Task: estimate the BLYP result for ordered SrPb2Te1.5Se1.5 in No. 12 (remark: doubtful: it includes the strain energy of another functional's geometry).
Answer: E_mix (ref. SrPb2Te3 and SrPb2Se3, both Immm) 16.28 meV/atom